Formula & System & Theory & Remark & Line energy of a shear domain wall in the Frenkel-Kontorova model [eV/nm] & Formation energy of a tensile domain wall within the FK model [eV/nm] & FK-model width of a tensile domain boundary [nm] \\
\hline
monolayer α-In2Se3 (tetrahedral side up) sliding over monolayer α-In2Se3 (tetrahedral side down) from the AbBcA BaCcB to the AbBcA CbAaC configuration & stacking listed bottom to top, anions in uppercase & DFT-LDA & not checked against measurements; a layer's own planes slip at some shifts, so it may keep its form only by symmetry & 0.722 & 1.343 & 5.69 \\
parallel-aligned WSe2 bilayer undergoing in-plane interlayer translation from AbA BcB to AbA CaC registry & in-plane lattice strained +2% along both axes, site letters run upward, cations lowercase and anions uppercase & r2SCAN+rVV10 & not checked against measurements & 0.876 & 1.389 & 6.51 \\
AP-stacked bilayer SnS2 along the sliding path from AbC AcB to AbC BaC & stacking listed bottom to top, anions in uppercase & rev-vdW-DF2 & not checked against measurements; sensitive to the choice of valence shells & 0.758 & 1.227 & 5.56 \\